Simulation summary

Within r²SCAN, BiMgMnO6 [P-1] is found to have a size of the spin moment per manganese atom with spin-orbit interaction included of 2.36 μ_B and a total spin magnetic moment with spin-orbit coupling of 1.00 μB per formula unit.
intermetallic NbRuRhAu [Pmmm, #47] was studied in r²SCAN, where its size of the spin moment per ruthenium atom with spin-orbit interaction included equals 0.16 μ_B, its size of the spin moment per rhodium atom with spin-orbit interaction included equals 0.13 μ_B and its total spin magnetic moment with spin-orbit coupling equals 0.26 μB per formula unit.